DFT results

Task: estimate the PBE0-D3(BJ)//ωB97X-D3(BJ) result for the gas-phase dissociation SiCl3(O2CH) → SiCl2(O2CH) + Cl (remark: not checked against measurements).
Answer: bond dissociation energy at 0 K 4.64 eV

Task: estimate the ωB97M-V//ωB97X-D3(BJ) result for gas-phase PtCl2(CO)2 fragmenting into PtCl(CO)2 and atomic chlorine (remark: not checked against measurements).
Answer: bond dissociation energy at 0 K 3.32 eV

Task: estimate the ωB97M-V//ωB97X-D3(BJ) result for the gas-phase dissociation Ta(tBu)F4 → Ta(tBu)F3 + F (remark: not checked against measurements).
Answer: bond dissociation energy at 0 K 6.07 eV

Q: What does PBE0-D3(BJ)//ωB97X-D3(BJ) give for the gas-phase dissociation GaMe3(NHMe2) → GaMe2(NHMe2) + CH3 (remark: not checked against measurements)?
A: The bond dissociation energy at 0 K is 3.25 eV.

Q: What does B2GP-PLYP-D3(BJ)//ωB97X-D3(BJ) give for the gas-phase dissociation 1-C4F8 → CF2CFCF2 + CF3 (parent molecule: octafluoro-1-butene) (remark: not checked against measurements)?
A: The bond dissociation energy at 0 K is 3.64 eV.

Q: What does CCSD(T)//ωB97X-D3(BJ) give for the gas-phase dissociation SiF3Br → SiF2Br + F (remark: not checked against measurements)?
A: The bond dissociation energy at 0 K is 6.90 eV.

Task: estimate the PBE0-D3(BJ)//ωB97X-D3(BJ) result for the gas-phase dissociation W(O)Me2 → WMe2 + O (remark: not checked against measurements; a ground state's spin is unsure).
Answer: bond dissociation energy at 0 K 7.45 eV

Task: estimate the B2GP-PLYP-D3(BJ)//ωB97X-D3(BJ) result for the gas-phase dissociation MoOCl(OEt) → MoO(OEt) + Cl (remark: not checked against measurements).
Answer: bond dissociation energy at 0 K 4.37 eV